First-principles data

| Compound | Space group | System | Method | Remark | Result | experiment |
|---|---|---|---|---|---|---|
| Ba5Sb2P | C2/c | - | r²SCAN+rVV10 | - | G 13 GPa; elastic modulus 33 GPa | - |
| huebnerite manganese tungstate | - | - | DFT (r2SCAN) | - | mass density 7.35 g/cm3; signed distance to the hull of all other phases (positive above) -89 meV per atom; cohesive energy per atom 6.06 eV/atom | density 7.234 g/cm³ (hübnerite, from X-ray cell) |
| Al2VO5 | Cmcm | - | hybrid DFT (HSE06) | - | calculated direct gap Eg^dir 2.27 eV; mass density 3.85 g/cm3; signed distance to the hull of all other phases (positive above) 27 meV per atom | - |
| NaCl-type americium monotelluride | - | - | DFT (r2SCAN) | - | formation energy per atom -1.72 eV/atom | - |
| SrTi8NbGa26AlO5 | I4mm | - | DFT (r2SCAN) | - | formation energy per atom -0.87 eV/atom | - |
| Sc2N (0001) | R-3m | - | DFT (r2SCAN) | - | work function Φ 4.30 eV | - |
| Na2ScInSe4 | P2/m | - | DFT (r2SCAN) | - | clamped-ion permittivity ε∞ computed with the r2SCAN functional 6.60 | - |
| Mg2MnGeO6 | R3 | - | r²SCAN+U | - | G 120 GPa; elastic modulus 300 GPa | - |
| Hg2Ni3O8 | C2/m | - | r²SCAN+U | - | mean atomic volume 11.1 A^3/atom | - |
| AgMg8Cd7Te16 | P-4 | (112) surface | DFT (r2SCAN) | - | surface formation energy 0.32 J/m² | - |
| cobalt diboride | Pmmn | - | DFT (r2SCAN) | - | magnetic moment 0.30 μ_B/atom | - |
| Zn32S31 | P-43m | - | DFT (r2SCAN) | - | mean atomic volume 19.5 A^3/atom | - |
| Hg4TeSeS2 | I-42m | - | r²SCAN+rVV10 | - | mass density 7.79 g/cm3; signed distance to the hull of all other phases (positive above) 45 meV per atom; cohesive energy per atom 1.97 eV/atom; density of states at the Fermi energy 0.01 per eV per atom | - |
| Y3Ir2In3 | P-62m | (10-10) surface | RPBE | - | adsorption energy of atomic hydrogen at the GGA-RPBE level -0.43 eV; adsorption energy of atomic sulfur at the GGA-RPBE level -2.06 eV; difference in energy of adsorption (H minus S) at the GGA-RPBE level 1.63 eV | - |
| Mg2ZnO3 | C2/m | - | DFT (r2SCAN) | - | mass density 4.77 g/cm3; signed distance to the hull of all other phases (positive above) 31 meV per atom; cohesive energy per atom 4.73 eV/atom | - |
| CsCl-type LaZn | Pm-3m | (321) surface | DFT (r2SCAN) | - | surface formation energy 0.93 J/m² | - |
| InSb3O6(PO4)2 | P1 | - | DD-RSH-CAM with spin-orbit coupling | - | calculated band gap 4.52 eV | - |
| Be3TeSe2 | Cc | - | HSE06 with spin-orbit coupling where it matters, at 300 K | - | hole density-of-states effective mass (HSE06) 0.53 m0 | - |
| MgVOsIr | F-43m | - | DFT (r2SCAN) | - | formation energy per atom -0.36 eV/atom | - |
| ThCuPO | P4/nmm | - | DFT (r2SCAN) | - | bulk modulus K 146 GPa | - |
| CoPdPt | R3m | - | DFT (r2SCAN) | - | largest atomic magnetic moment 2.27 Bohr magnetons; volume magnetization μ0M 0.77 T; modulus of the electron spin polarization P(EF) 63 %; energy change from FM to the most stable non-FM ordering 7.3 meV per magnetic atom | - |
| K2Na13 (201) | P42/mnm | - | DFT (r2SCAN) | - | surface formation energy 0.21 J/m² | - |
| Ga3AsSe3 | Pmm2 | - | r²SCAN+rVV10 | - | mass density 5.12 g/cm3; signed distance to the hull of all other phases (positive above) 9 meV per atom; cohesive energy per atom 3.51 eV/atom | - |
| InHF2 | Pnma | - | r²SCAN+rVV10 | - | mass density 4.44 g/cm3; signed distance to the hull of all other phases (positive above) 115 meV per atom; cohesive energy per atom 3.45 eV/atom | - |
| CaCdBe(SO4)F4 | I-4m2 | - | hybrid DFT (HSE06) | - | calculated direct gap Eg^dir 6.58 eV | - |
| La6TaN8 | Fm-3m | - | DFT (r2SCAN) | the magnetic order is undecided | magnetic moment 0.06 μ_B/atom | - |
| Cs7Zn12InSe16 | P1 | - | hybrid DFT (HSE06) | - | calculated band gap 2.49 eV | - |
| K2B3C13 (0001) | P6/mmm | - | DFT (r2SCAN) | on the first side of (0001), next to B and K | H2 dissociation barrier starting from the gas-phase molecule at the r2SCAN level 0.92 eV; kinetic barrier to dissociation of surface-bound H2 with the r2SCAN meta-GGA 1.06 eV; r2SCAN saddle-point energy for H2 dissociation 0.92 eV; dissociative chemisorption energy of H2 with fragments on neighbouring sites at the r²SCAN level 0.84 eV | - |
| Ta8Mo4AsSe23 | P1 | - | r²SCAN+rVV10 | - | mean atomic volume 21.6 A^3/atom | - |
| LiGeSiN3 | Cc | - | DFT (r2SCAN) | - | mass density 3.99 g/cm3; signed distance to the hull of all other phases (positive above) 4 meV per atom; cohesive energy per atom 4.95 eV/atom | - |
| CuAlSi2As4 | Pmn21 | - | DFT (r2SCAN) | - | mean atomic volume 21.1 A^3/atom | - |
| Ni2Tl2Ga | P-3m1 | - | DFT (r2SCAN) | - | magnetic moment 0.00 μ_B/atom | - |